[r²SCAN+rVV10] Fm-3m Al(100) on Fm-3m Ba2MgWO6(110), fit 4: shortest nearest-neighbour distance across the interface = 1.94 Å, interface dipole potential = 1.29 eV